Q: What does DD-PBE0 on HSE06 geometries give for In-site Mo (MoIn) in bixbyite indium sesquioxide (charge +2, spin 1/2, on the In site with 6 O at a mean 2.19 Å, about C2 symmetry, nucleus: In with 6 O at 2.16 to 2.31 Å, 3.82 Å from the atom with the most spin, mean of 2 alike)?
A: The ¹¹⁵In nuclear quadrupole coupling constant is 172 MHz and the ∫(ρ↑ − ρ↓) dV over the atom's Voronoi cell is 0.001 electrons.